First-principles data

With HSE06, we obtain for Sn₃GeSi₂ [Cm, #8] (remark: doubtful: it includes the strain energy of another functional's geometry) a formation enthalpy of 0.12 eV atom⁻¹. With SCAN, we obtain for BaSrSnGeN₄ [I-4, #82] (remark: doubtful: it includes the strain energy of another functional's geometry) a formation enthalpy of -0.50 eV atom⁻¹. With PBEsol, we obtain for Sr₂PbSnO₆ [P2₁/c, #14] a formation enthalpy of -2.06 eV atom⁻¹. Calculations on HgZn₃SSe₃ [Cm, #8] with r2SCAN yield a formation enthalpy of -0.71 eV atom⁻¹. Calculations on a 2D slab of Sn₃S₃Se₂Te [Cm, #8] (1 monolayer) with r²SCAN+rVV10 (remark: doubtful: it includes the strain energy of another functional's geometry) yield a formation enthalpy of -0.36 eV atom⁻¹. With HSE06, we obtain for Na₃GaI₄ [I4/mmm, #139] a formation enthalpy of -1.21 eV atom⁻¹. Calculations on K2TlFeO4 [I-4] with N12 (remark: not the ground state) yield a formation enthalpy of -1.10 eV atom⁻¹. With PBEsol, we obtain for Hf₅NbRu₄ [P4/mmm, #123] a formation enthalpy of -0.59 eV atom⁻¹. With vdW-DF-cx, we obtain for ZrPd2Ag [P4/mmm] (remark: doubtful: it includes the strain energy of another functional's geometry) a formation enthalpy of -0.52 eV atom⁻¹. Calculations on RuCo₂Ni₂Si₁₀ [I4/mmm, #139] with HSE06 yield a formation enthalpy of -0.38 eV atom⁻¹. With HSE06, we obtain for Sr2PbO4-type Cd₂SnO₄ a formation enthalpy of -1.35 eV atom⁻¹. Calculations on SrLa₂Cu₃Ag₃ [P-62m, #189] with rMS-RPBEl (remark: doubtful: it includes the strain energy of another functional's geometry) yield a formation enthalpy of -0.18 eV atom⁻¹. With PET-OMat-S (machine-learned potential), we obtain for LiAuH2 [R-3m] a formation enthalpy of -0.27 eV atom⁻¹. With LDA, we obtain for Sr₂MgSb₂ [Cmc2₁, #36] (remark: doubtful: it includes the strain energy of another functional's geometry) a formation enthalpy of -0.97 eV atom⁻¹. Calculations on AgIn₂SbTe₂ [Cmc2₁, #36] with PET-OMat-S (machine-learned potential) yield a formation enthalpy of -0.19 eV atom⁻¹. Calculations on Hf₃Au₂Al [Fd-3m, #227] with HSE06 (remark: doubtful: it includes the strain energy of another functional's geometry) yield a formation enthalpy of -0.42 eV atom⁻¹. Calculations on Ga₈PAs₆Sb [Cm, #8] with MACE-MPA-0 (machine-learned potential) yield a formation enthalpy of -0.32 eV atom⁻¹. With MACE-MPA-0 (machine-learned potential), we obtain for YLuCu4O8 [I-4] a formation enthalpy of -1.83 eV atom⁻¹. With PBEsol, we obtain for SrMg₂P₂O₈ [P-3, #147] a formation enthalpy of -2.77 eV atom⁻¹. With HSE06, we obtain for Sc₂GeSe [R-3m, #166] (remark: doubtful: it includes the strain energy of another functional's geometry) a formation enthalpy of -1.40 eV atom⁻¹. Calculations on V2O5 [P21/c] with LDA (remark: doubtful: it includes the strain energy of another functional's geometry) yield a formation enthalpy of -2.47 eV atom⁻¹. As measured, V2O5 (Pmmn) has a formation enthalpy of -1600 kJ/mol, or -2.37 eV/atom (298 K). With WC, we obtain for CsRbCu₂F₆ [I422, #97] (remark: doubtful: it includes the strain energy of another functional's geometry) a formation enthalpy of -2.04 eV atom⁻¹. With r2SCAN, we obtain for Fe₅Si [P-3m1, #164] (remark: doubtful: it includes the strain energy of another functional's geometry) a formation enthalpy of -0.13 eV atom⁻¹. With r2SCAN, we obtain for CaRu2As2 [I4/mmm] a formation enthalpy of -0.74 eV atom⁻¹. With r2SCAN, we obtain for HgIn₂PbI₄ [C2/m, #12] a formation enthalpy of -0.66 eV atom⁻¹. With HSE06, we obtain for Cs2SbOF5 [I4mm] a formation enthalpy of -2.51 eV atom⁻¹. Calculations on Al4Sb3P [Imma] with mBEEF (remark: doubtful: it includes the strain energy of another functional's geometry) yield a formation enthalpy of -0.30 eV atom⁻¹. Calculations on Cu₂SiSe₃ [Cc, #9] with PET-OMAD-S (machine-learned potential) yield a formation enthalpy of -0.28 eV atom⁻¹. With PBEsol, we obtain for SrSi₇P₁₀ [P1, #1] a formation enthalpy of -0.29 eV atom⁻¹. Calculations on V₃Ga₂C [P4₁32, #213] with N12 (remark: doubtful: it includes the strain energy of another functional's geometry) yield a formation enthalpy of -0.49 eV atom⁻¹. Calculations on ordered Ta₀.₇₅Nb₁.₂₅N₃ [Pm, #6] with PET-OMAD-S (machine-learned potential) yield a formation enthalpy of -1.19 eV atom⁻¹. Calculations on Pd₁₂TeSeS₂ [Imm2, #44] with r2SCAN (remark: doubtful: it relaxed to a cell whose proportions differ from the given one's by over 8%) yield a formation enthalpy of -0.22 eV atom⁻¹.